First-principles data

At the r²SCAN level, hexagonal La4MgSi3O13 (No. 173) shows a La root mean square displacement (1D RMSD) at 298 K of 0.071 Å, a Mg root mean square displacement (1D RMSD) at 298 K of 0.089 Å, a Si root mean square displacement (1D RMSD) at 298 K of 0.067 Å and an O root mean square displacement (1D RMSD) at 298 K of 0.092 Å.